Simulation summary

Q: What does r2SCAN+rVV10 give for a single Au atom on unsupported pristine trigonal-prismatic (1H) monolayer WSe$_2$ at 2% equibiaxial tensile strain (where it lands)?
A: The Au Bader charge is -0.09 e, the μ_Au (Hirshfeld) is 0.56 Bohr magnetons, the net spin magnetization is 1 Bohr magnetons and the shortest Au-Se distance is 2.82 Å.

Task: estimate the HSE06 result for missing O atom with Cl added, near the boundary of amorphous HfO$_2$ on amorphous In$_2$O$_3$ (5.4 Å into the amorphous HfO2 from interface 1) (remark: one site in one model).
Answer: net spin magnetic moment in charge state +1 0.00 Bohr magnetons, minimum bond length at the Cl atom (Cl–Hf bond), charge state +1 2.516 Å and atomic charge of Cl in the intrinsic atomic orbital basis, charge state +1 -0.22 e

Task: estimate the rev-vdW-DF2 result for the surface reaction CH$_3$CH$_2$OH* + Cl* ⟶ CH$_3$CH$_2$O* + HCl* on the Mo(110) slab.
Answer: d(O–H) at the transition state for the bond being cleaved 1.91 Å, H-Cl bond length in the transition state (forming bond) 1.34 Å, abs(ν$_{imag}$) at the TS, rigid slab 250 cm^-1, net Bader charge of the adsorbate at the transition state -0.70 e and zero-point energy contribution to the forward activation barrier -0.14 eV

Q: What does PBEsol give for w-GaN:In with In at 16.7% of cation sites ((0001) film at 0% biaxial strain, one quasi-random Ga40In8N48 cell, single domain) (remark: not checked against measurements)?
A: The piezoelectric constant e$_{33}$ is 0.84 C/m2, the piezoelectric constant e$_{31}$ is -0.46 C/m2, the piezoelectric constant e$_{15}$ is -0.32 C/m2 and the clamped-film piezoelectric coefficient e$_{31}$,f is -0.69 C/m2.

Task: estimate the r2SCAN+rVV10 result for SiH$_3$(NiPr$_2$) adsorbed on a bare AlN(10-10) slab (coverage 1.08 per nm², intact) (remark: at best metastable, as a reacted form is lower in r2SCAN+rVV10).
Answer: total Bader charge summed over the adsorbate atoms, net of nuclear charge -0.15 e and VL shift upon adsorption -1.40 eV

Q: What does r2SCAN give for Ni at the coincidence interface of Rh(111) with O-terminated α-quartz SiO2(0001) (substituting on the most open Rh site, one solute atom per 0.81 nm², matched at 13:4 surface cells, rotated by 13.9°, SiO2 strained by -1.5% and -1.5%) (remark: not checked against measurements; an idealized interface, with no sites tried inside the SiO2)?
A: The solute segregation energy, referenced to a substitutional site in bulk Rh (negative values favour segregation) is -0.26 eV.

Q: What does HISS give for a C dangling bond (backed by three Si) near the interface of SiO2 on the polar faces of 4H-SiC (model 4) (0.8 Å into the 4H-SiC from interface 2, the C face, (000-1), of 4H-SiC against SiO2, total charge 0, reaction: C• + H2 → C-H + H) (remark: one path at one site in one model; the same calculation in HSE06 missed its lab check)?
A: The energy barrier from the initial state to the transition state is 0.50 eV, the activation energy for the reverse reaction, E$_a$,r is 0.47 eV and the energy difference between final and initial states, E$_f$ − E$_i$ is 0.02 eV.

Task: estimate the B2GP-PLYP-D3(BJ)//ωB97X-D3(BJ) result for the gas-phase dissociative ionization e⁻ + ZrF4(PMe3) → ZrF3(PMe3)⁺ + F + 2 e⁻ (remark: not checked against measurements).
Answer: thermochemical onset at 0 K 12.14 eV